Computed values

(100)-oriented RaCoO₃ surface (C2/m) by RPBE -> RPBE-calculated oxygen adsorption energy ΔE_O* 2.37 eV
(110)-oriented Fe₈Co surface (I4/mmm), slab: large by RPBE -> RPBE-calculated oxygen adsorption energy ΔE_O* -0.69 eV
(111)-oriented Co₁₀SnB₃ surface (Fm-3m) by RPBE -> RPBE-calculated oxygen adsorption energy ΔE_O* -0.345 eV
(110)-oriented Heusler Co₂ZrSn surface by RPBE -> RPBE-calculated oxygen adsorption energy ΔE_O* -1.51 eV
(001)-oriented VFe₁₄Ge surface (Cmmm) by RPBE -> RPBE-calculated oxygen adsorption energy ΔE_O* -0.86 eV, RPBE-calculated carbon adsorption energy ΔE_C* 1.10 eV, DFT-RPBE ΔΔE_ads(C − O) 1.97 eV
Zr₃Ir₂In₃ (P-62m) by RPBE -> RPBE-calculated oxygen adsorption energy ΔE_O* -1.97 eV, RPBE-calculated nitrogen adsorption energy ΔE_N* -1.03 eV, DFT-RPBE ΔΔE_ads(N − O) 0.943 eV
(20-1)-oriented Zr₂RhGe₂ surface (C2/m) by RPBE -> RPBE-calculated oxygen adsorption energy ΔE_O* -1.365 eV
(102)-oriented chalcopyrite-type CuPN₂ surface by RPBE -> RPBE-calculated oxygen adsorption energy ΔE_O* -0.50 eV, RPBE-calculated adsorption energy E_ads for CO -0.98 eV, energy of adsorption of O minus that of CO using the Hammer–Hansen–Nørskov revised PBE (RPBE) functional 0.48 eV
(01-12)-oriented TiVO₃ surface (R-3) by RPBE -> RPBE-calculated oxygen adsorption energy ΔE_O* -0.81 eV, RPBE-calculated adsorption energy E_ads for CO -0.84 eV, energy of adsorption of O minus that of CO using the Hammer–Hansen–Nørskov revised PBE (RPBE) functional 0.03 eV
(001)-oriented Ti₄MoC₅ surface (I4/m), slab: large by RPBE -> RPBE-calculated oxygen adsorption energy ΔE_O* 0.272 eV
TmNi2P2 (I4/mmm), (103) surface by RPBE -> RPBE-calculated oxygen adsorption energy ΔE_O* -0.76 eV, RPBE-calculated nitrogen adsorption energy ΔE_N* -0.18 eV, DFT-RPBE ΔΔE_ads(N − O) 0.583 eV
Fe8Zn (I4/mmm), (110) surface by RPBE -> RPBE-calculated oxygen adsorption energy ΔE_O* -0.678 eV
(210)-oriented NbVP surface (Pnma) by RPBE -> RPBE-calculated oxygen adsorption energy ΔE_O* -1.933 eV
(110)-oriented CsFe₂S₃ surface (Cmcm) by RPBE (remark: relaxed again to a b axis 10% longer than its try's) -> RPBE-calculated oxygen adsorption energy ΔE_O* 1.605 eV
(11-20)-oriented Co₄GaGe₃ surface (R3) by RPBE -> RPBE-calculated oxygen adsorption energy ΔE_O* 0.301 eV
(0001)-oriented AlTi₂V₂N₃ surface (P6₃/mmc), slab: large by RPBE -> RPBE-calculated oxygen adsorption energy ΔE_O* -2.026 eV